With HSE06, we obtain for substitutional Sb on the Cd site (Sb_{Cd}) in MgCdSi2P4 (I-4) (1 in 4) (remark: doubtful: it includes the strain energy of another functional's geometry) an energy of substitution of 2.81 eV.

Calculations on NiSe4S2F2 (Cm) with HSE06 (remark: doubtful: it includes the strain energy of another functional's geometry) yield a ΔHf of -0.53 eV per atom.

Calculations on Ru4Rh3 (P63/m) with LDA yield a near-Fermi-level density of states (DOS, window half-width ≈ 0.4 eV) of 1.028 states/eV per atom.

Calculations on the Cu2ZrF8 (101) surface (I422) (9.4 Å film) with r2SCAN+D3(BJ)-ATM yield an EA of 6.93 eV.

With HSE06, we obtain for the Ag2InBS4 (100) surface (I-4) (8.3 Å film) an ionization energy of 5.93 eV.

With PBEsol+U, we obtain for a neutral vanadium monovacancy (v_{V}) in K2H2VOF5 (C2/c) (44-atom cell) a cell spin magnetic moment of 3 Bohr magnetons and a maximum local spin moment of 1.024 Bohr magnetons.

With PBEsol, we obtain for MnNi3Ga2 (P-3m1) a near-Fermi-level density of states (DOS, window half-width ≈ 0.2 eV) of 0.591 states/eV per atom, a DOS spin polarization near EF of -26.20 %, a Voigt–Reuss–Hill shear modulus of 51.21 GPa, a Young's modulus (Voigt–Reuss–Hill average) of 140.1 GPa, a c11 of 297.1 GPa and a c12 of 139.8 GPa.

Calculations on the Zn4Al3 (0001) surface (P63/m) (6.9 Å film) with HSE06 yield a near-Fermi-level density of states (DOS, window half-width ≈ 0.2 eV) of 0.415 states/eV per atom.

Calculations on a neutral As monovacancy (V_{As}) (site 2 of 4) in Ga6NPAs4 (Cm) (36-atom cell, from the pure elements) with r2SCAN+rVV10 yield a formation energy E_f of 2.79 eV.

Calculations on TaRhCuNi3 (R3m) with rMS-RPBEl yield a V/N of 12.1 Å³ per atom.

Calculations on the (101) surface of WPtAu (P4/nmm) (8.1 Å film) with r2SCAN yield a near-Fermi-level density of states (DOS, window half-width ≈ 0.2 eV) of 0.605 states/eV per atom.

Calculations on the K2MgH3F (010) surface (Immm) (10.1 Å film) with HISS yield an ionization energy of 4.50 eV.